First-principles data

rhombohedral ScAl53N54 (space group R3)
functional: r²SCAN
energy of formation: -1.63 eV/atom

InAlN2 (space group Pmc21)
functional: r²SCAN
energy of formation: -0.83 eV/atom

TiTa3O6 (space group R-3)
functional: r2SCAN+rVV10
energy of formation: -2.82 eV/atom

hexagonal Zr16Ti16NiGa8C24 (space group P-6m2), treated as non-magnetic
functional: r²SCAN
energy of formation: -0.89 eV/atom

cubic Ba4As3 (space group I-43d)
functional: r²SCAN
energy of formation: -1.30 eV/atom

tetragonal YCoC (space group P4_2/mmc)
functional: r2SCAN+rVV10
energy of formation: -0.37 eV/atom

rhombohedral Ge5Te6 (space group R-3m)
functional: r²SCAN
energy of formation: -0.02 eV/atom

WNi12Ga3 (space group P4/mmm)
functional: r²SCAN
energy of formation: -0.24 eV/atom

orthorhombic Y4Se3 (space group Cmmm)
functional: r²SCAN
energy of formation: -1.70 eV/atom

orthorhombic Al5Si (space group Cmmm)
functional: r²SCAN
energy of formation: 0.10 eV/atom

zinc-blende AlP (space group F-43m)
functional: B3LYP
energy of formation: -0.96 eV/atom
experimental value: formation enthalpy -167 kJ/mol (zinc blende, 298 K)

CuMgInTe3 (space group Cm)
functional: r2SCAN+rVV10
energy of formation: -0.54 eV/atom

tetragonal MnRu4Ga3 (space group I4/mmm)
functional: r²SCAN
energy of formation: -0.34 eV/atom

Sm2CuGe2O8 (space group Cm)
functional: r²SCAN
energy of formation: -2.50 eV/atom

rhombohedral ZnAlPS (space group R3m)
functional: r²SCAN
energy of formation: -0.87 eV/atom

orthorhombic BaSrCaPd3O6 (space group Fmmm), treated as non-magnetic
functional: r²SCAN
energy of formation: -1.89 eV/atom

orthorhombic YIrSi (space group Pnma)
functional: r²SCAN
energy of formation: -1.14 eV/atom

orthorhombic Sc2Te (space group Pnma)
functional: r2SCAN+rVV10
energy of formation: -0.95 eV/atom

Zn2GeS4 (space group I-42m)
functional: r²SCAN
energy of formation: -0.73 eV/atom

Sb4Te3 (space group R-3m)
functional: r2SCAN+rVV10
energy of formation: -0.09 eV/atom

monoclinic Sr7Cu8SnO16 (space group C2)
functional: r2SCAN+U
energy of formation: -1.86 eV/atom

rhombohedral NbSe7F48 (space group R-3)
functional: HSE06+D3
energy of formation: -1.79 eV/atom

Na3SnTaSi3O12 (space group Cc)
functional: r2SCAN+rVV10
energy of formation: -2.71 eV/atom

triclinic Sr16Mn7HfMo8O48 (space group P-1)
functional: r2SCAN+U
energy of formation: -2.71 eV/atom

Co-åkermanite (Ca2CoSi2O7)
functional: HSE
energy of formation: -2.85 eV/atom

triclinic Mg8Cd7SnTe8Se8 (space group P1)
functional: HSEsol
energy of formation: -0.87 eV/atom

rhombohedral Bi2Sn3Te6 (space group R-3m)
functional: r2SCAN+rVV10
energy of formation: -0.28 eV/atom

orthorhombic In11TiW12O48 (space group Cmmm)
functional: HSE
energy of formation: -1.88 eV/atom

hexagonal Zr10Ga3Bi3 (space group P-62m)
functional: r²SCAN
energy of formation: -0.53 eV/atom

monoclinic TiGeSi (space group C2/c)
functional: r²SCAN
energy of formation: -0.43 eV/atom

rhombohedral CeAg3Te3 (space group R-3)
functional: r2SCAN+rVV10
energy of formation: -0.67 eV/atom

cubic AgIn2 (space group Fm-3m)
functional: r²SCAN
energy of formation: -0.07 eV/atom